compound; space group; case; functional; remark; result
vapor-phase oxidative addition (OA) step IrCl₃ + H₂O → IrH(OH)Cl₃; -; -; PBE0-D3(BJ)//ωB97X-D3(BJ); "the same calculation in ωB97M-V missed its lab check on transition metals' reaction enthalpies; strong spin-orbit coupling is left out"; ΔrH(298 K) -12.9 kJ/mol
CuAu-I ordered In₀.₅Ga₀.₅As; P-4m2, #115; S_As-v_In associate, mostly random alloy modeled as a (001) monolayer superlattice of In and Ga, -2 charge state, Cs point symmetry; PBEsol at r2SCAN's lattice; -; S–Ga separation averaged over 2 neighbours of the defect's sulfur atom (64-site supercell, single-k-point sampling) 2.406 Å
adsorbate-free GaN(10-10); -; "reaction NH3(g) → NH2* + H* (dissociative adsorption; NH2 goes to the B atom and H to the N atom) at two bonded surface atoms (bare B and bare N), 1.32 nm² surface cell"; r2SCAN+rVV10; -; "Bader charge of the reacting B atom at the transition state 2.24 e; Bader charge of the reacting H atom at the transition state 0.50 e"
GaSb (F-43m) with Ge on 1.56% of the Sb sites (2.7×10²⁰ cm⁻³); -; periodic array of neutral dopants, at the undoped r2SCAN+rVV10 lattice, no spin-orbit coupling; r2SCAN meta-GGA; the same calculation in HSE06 missed its lab check; "blue shift of the absorption edge 0.287 eV; hole optical mass 0.306 m_e; ħω_p 1.11 eV"
the second transition state in the aqueous cleavage of the Ge-Ge bond of Ge(OGeH3)2(GeH3)-GeH3 (a cluster model of germanium under its native oxide) by water; -; "3 further explicit waters, in pure water, associative path; at this point: Ge-Ge breaks"; B3LYP-D4/C-PCM; -; "Ge–Ge(leaving group) distance 3.282 Å; magnitude of the imaginary wavenumber 64 cm^-1"
pristine (-111) facet of monoclinic-phase ZrO₂; -; ordered monolayer of the thiol C12H23F3S (R-SH → RS* + H*, R = 12,12,12-trifluorododecyl, H* on a surface anion); r2SCAN+rVV10 on rev-vdW-DF2 geometries; "this kind of calculation missed its lab check; at one density or more, protons moved, so the layer isn't quite the equation's product"; packing density with the lower energy per molecule (2.25 vs. 4.51) 2.25 molecules/nm²
H₃PO₄-induced cleavage of the In-O bond in the In(OH)₂(H₂O)-OSn(OH)₃ cluster model of an In, Ga, Zn or Sn oxide (e.g. IGZO or ITO), in aqueous solution; -; plus 3 explicit H2O, etchant conc. 1 M, route beginning with attachment of the incoming group to the metal; ωB97M-V/SMD//B3LYP-D4; "this method missed its lab check; includes the metal's uptake of water; the metal may hold too few waters; forms with a further bridge, which can be much lower, were left out"; "electronic energy of the pre-reaction complex with respect to the separated reactants -202.5 kJ/mol; relative electronic energy of TS1 (In–O bond forming, separated reactants = 0) -195.3 kJ/mol"
aqueous-phase Ti–N bond scission by F⁻ in the model cluster Ti(OH)₃-NHTi(OH)₃ for the oxidised surface of titanium nitride; -; plus 3 explicit H2O, etchant conc. 1 M, route beginning with attachment of the incoming group to the metal; ωB97M-V/C-PCM//B3LYP-D4; "this method missed its lab check; the metal has fewer neighbors than in many solids, so may react far more easily than its film; the metal may hold too few waters; ωB97M-V's barriers on metals are below measured ones; forms with a further bridge, which can be much lower, were left out"; "Gibbs free energy barrier at 25 °C (largest rise from the reactants or any preceding minimum) 23.7 kJ/mol; common logarithm of the transition-state theory (TST) rate per bond per second in 1 molar etchant at 25 °C 8.6"
tetragonal zirconium silicate; I4₁/amd, #141; P_Si-v_Zr associate, charge 0, spin 1/2, about C1 symmetry, nucleus: Si with 4 O at 1.60 to 1.70 Å, 1.7 Å from the atom with the most spin; PBEsol on HSE06 geometries; this charge is never the stable one; net unpaired spin inside the atomic Voronoi polyhedron -0.005 electrons
EtOH adsorbed on AlN(10-10), with one OH on each top Al and one H on each top N; -; non-dissociative adsorption, θ = 1.08 nm⁻²; ωB97M-V//r2SCAN+rVV10; "not checked against measurements; the surface is metastable, as it has a lower form"; adsorption energy (negative if bound) -0.69 eV
hexagonal hafnium; P6₃/mmc, #194; vacancy-mediated migration of magnesium, Hf-site substitutional–vacancy pair, vacancy also on the Hf site; r2SCAN meta-GGA; -; "μ(Mg) in the lowest-energy state 0 μ_B; ground-state relaxation volume -9.0 Å^3; shortest Mg-Hf distance in the lowest-energy state 3.12 Å"
reaction Hf(CH3)Cp2* → HfCp2* + CH3* on Hf/N-terminated HfN(100); -; -; harmonic transition-state theory on RPBE//rev-vdW-DF2; the saddle has no imaginary mode on a rigid slab; "log10 of the forward rate constant in s⁻¹ at 200 °C 9.2; log10 of the forward rate constant in s⁻¹ at 300 °C 9.9; log10 of the forward rate constant in s⁻¹ at 400 °C 10.3; log10 of the backward rate constant in site⁻¹ s⁻¹ at 300 °C and unit coverages 3.3"
cubic Mo₃Al; Pm-3n, #223; C bound to the Al vacancy, C neighboring 6 Mo, incl. Al vacancy formation, μ_C from CH₄ with H₂ as product, μ_Al from pure Al; PBEsol on rescaled r2SCAN geometries; not checked against measurements; "energy of solution ΔE_sol (ZPE not included) 5.54 eV; dissolution energy with r2SCAN zero-point correction 4.94 eV"
β-Si₃N₄(0001) surface with 6.0 NH₂ groups and 6.0 NH groups per nm²; -; "etch step (*N)2(*NH)Ge(NH2) + HCl(g) → (*N)2(*NH)GeCl + NH3(g) (HCl replacing NH2; Ge in place of the reacting Si atom), 1.50 nm² surface cell"; r2SCAN+rVV10; a proton is already shared or passed in the adsorbed state; zero-point energy correction to the adsorption energy prior to reaction 0.17 eV
6-layer stack of BN in Ab Bc Ab Ca Bc Ca stacking; -; site letters run upward through the stack, cations lowercase and anions uppercase; rev-vdW-DF2 with spin-orbit coupling; not checked against measurements; "projected weight of the lowest-energy conduction band state on layer 5 from the bottom 3 %; projected weight of the lowest-energy conduction band state on layer 6 from the bottom 0.00 %"
Mn in place of Ti paired with a vacancy of O at the head-to-tail 90° domain wall on (101) in tetragonal PbTiO3; -; q = 0, (0.5, 0.5, 0.5) + (0.5, 0.5, 0) in non-polar parent-cell units, 89 Å² of wall per defect; LDA on r2SCAN+rVV10 geometries; not checked against measurements; "Eb to the domain wall (positive if attractive) 0.286 eV; magnitude of ΔE between the domains on either side of the wall 0.073 eV"
gaseous Al(OEt); -; name: ethoxoaluminium; binary-encounter-Bethe (BEB) theory on G0W0 levels//ωB97X-D3(BJ); not checked against measurements; "total electron ionization cross section at 70 eV 11.1 Å²; total electron ionization cross section at 100 eV 10.6 Å²; total electron ionization cross section at 200 eV 8.26 Å²; total electron ionization cross section at 500 eV 4.79 Å²; total electron ionization cross section at 1000 eV 2.89 Å²"
polar orthorhombic (Pca21) HfO2 with Al on 12.5% of the cation sites and compensating vacancies on 3.12% of the O sites; -; (111) film at 0% biaxial strain, one quasi-random Hf28Al4O62 cell, uniform polarization reversal with oxygen crossing the cation planes, through Pbcm; DFT-LDA; "the same calculation in r2SCAN+rVV10 missed its lab check; a more distorted form of the stress-free polar phase is lower; real films switch at far lower fields"; "intrinsic coercive field for forward switching, from the steepest slope of the energy path 18.9 MV/cm; intrinsic coercive field from max. dE/dP along the path, backward switching 18.6 MV/cm"
MgF₂ (110); -; reaction Mg* + 2 F* + 2 CH3OH(g) → Mg vacancy + Mg(OCH3)2(g) + 2 HF(g) at a top Mg atom (originally bonded to 5 F), 1.58 nm² surface cell; r2SCAN+rVV10; this method missed its lab check on which materials etch; overall reaction energy, normalised to the number of atoms removed 7.56 eV
vapor-phase oxidative addition (OA) step MoBr₄ + H₂O → MoH(OH)Br₄; -; -; r2SCAN-D4//ωB97X-D3(BJ); "the same calculation in ωB97M-V missed its lab check on activation energies; a lower saddle may exist"; enthalpy barrier at 298 K with respect to the free reactants on the singlet potential energy surface 174.4 kJ/mol
amorphous mixed oxide of indium, gallium and zinc in the atomic proportions 2:3:1; -; "Zn atom (neighbours O at 1.92, 1.95, 2.15 and 2.44 Å; H at 1.65 Å; nearest metal In at 3.03 Å; 1.65 Å from the defect) at interstitial H (charge -1; as H on metal; nearest metals Zn at 1.6 Å, Ga at 1.7 Å, Ga at 3.2 Å, Ga at 3.5 Å and Zn at 3.6 Å)"; HSE06 ΔSCF on r2SCAN geometries; "not checked against measurements; a learned potential made the glass; usually not the lowest form at this charge; without the cell's charged background, about 0.2 eV higher per unit of positive charge"; Zn 2p binding energy relative to the average for zinc in the defect-free film -0.33 eV
clean (0001) face of α-Al₂O₃; -; recoil ejection of Al from the surface, kick 50° from the outward normal at a random open azimuth to the outermost Al, which has 3 Al-O bonds to the surface, 1.37 nm² cell at 0 K; r2SCAN molecular dynamics; "not checked against measurements; it probably has to squeeze past another atom; a weaker kick sends it skimming sideways, and might free it in the end"; "minimum recoil kinetic energy needed to escape the surface 23.4 eV; ratio of threshold recoil energy to frozen-atom removal energy 1.63"
amorphous In2O3; -; reaction In-O + NH3 → In-NH2 + H-O of one molecule with one In-O bond, at one 2.15 Å bond picked as typical, with the attacked In bonded to 5 O, and the leaving O to 4 In at angles of 99°, 102° and 107° to the bond; rev-vdW-DF2 on r2SCAN+rVV10 geometries; "barely checked against measurements; a learned potential made the glass; other bonds change too; probably about 0.2 eV too low, to judge by coupled cluster on molecules; the search is unsure in glasses with a metal; the attacked bond doesn't fully break"; TS energy (relative to the isolated molecule and bare glass) 2.81 eV
amorphous mixed oxide of indium, gallium and zinc in the atomic proportions 3:2:1; -; "In atom (bonded to 5 O; 3.81 Å from the defect) at interstitial H (charge -1; as H on metal; nearest metals Zn at 1.7 Å, In at 1.8 Å, In at 2.6 Å, In at 3.3 Å and Ga at 3.7 Å)"; r2SCAN meta-GGA; "not checked against measurements; a learned potential made the glass; usually not the lowest form at this charge; without the cell's charged background, about 0.2 eV higher per unit of positive charge; with the core hole its sign may differ"; "In 1s binding energy shift in the initial-state approximation, relative to the In mean in the pristine film -0.41 eV; initial-state In 1s core-level shift (CLS) from the same atom's binding energy in the pristine structure 0.08 eV"